Ni7Co (#225), neutral vacancy on the Ni sublattice (V_Ni) (next to 12 Ni), 32-atom cell by GAM -> density of states within about 0.4 eV of the Fermi level 1.417 states/eV per atom, spin polarisation near the Fermi level -78.80 %, net spin moment of the cell 25.81 μB, largest spin moment on one atom 1.905 μB
CuBiSF2 (Cmcm), (110) surface, 3.7 Å film by AM05 -> calculated smallest direct gap 2.350 eV
Ag4CuAl3 (P2/m), (110) surface, 7.4 Å film by DFT-r2SCAN (remark: doubtful: the cells may differ in a second way, such as a distortion that only some of them made, so their differences needn't come from the stated change) -> surface energy 0.82 J/m²
MoNa3Cl6 (#163) by r2SCAN+rVV10 -> largest spin moment on one atom 2.282 μB
BiRh2MgO6 (#146), neutral vacancy on the O sublattice (V_O) (3-fold site), 40-atom cell, from the pure elements by GAM (remark: doubtful: it includes the strain energy of another functional's geometry) -> defect formation energy 2.32 eV
AlZn8Sc3 (#160) by DFT-PBEsol -> density of states within about 0.4 eV of the Fermi level 0.665 states/eV per atom
Cu8Sb, (110)-cut slab, about 11 Å thick, with Ag for the outermost Cu by HISS -> work function 4.63 eV
Ge2SeTe (#160), Br on the Te site (Br_Te), 1 in 7 by DFT-HSE06 (remark: doubtful: it includes the strain energy of another functional's geometry) -> substitution energy 0.58 eV
CuMn2As2O8 (0 0 1) surface (#2), 18.5 Å film by PET-OMat-S (machine-learned potential) -> surface energy 0.33 J/m²
TaBa2S2Se2 (1 0 0) surface (#139), 9.5 Å film by DFT-HSE06 -> density of states within about 0.2 eV of the Fermi level 0.213 states/eV per atom
NiPd3PtFe5 (1 1 0) surface (#99), 5.6 Å film by HSE03 -> calculated band gap 0.00 eV
Mg3Ga (Pm-3m) by DFT-HSE06 -> calculated band gap 0.00 eV
SnGa3Os8W4 (#139) by DFT-PBEsol -> density of states within about 0.4 eV of the Fermi level 0.719 states/eV per atom
Al5CuTa2 (#123), Au on the Cu site (Au_Cu), 1 in 4 by DFT-PBEsol -> substitution energy 0.11 eV
AuCu3Al2 (I41/amd), (001) surface, 17.2 Å film by HSE12s (remark: doubtful: it includes the strain energy of another functional's geometry) -> surface energy 1.58 J/m²
AlPd2Y2 (#127) by DFT-r2SCAN -> density of states within about 0.2 eV of the Fermi level 0.553 states/eV per atom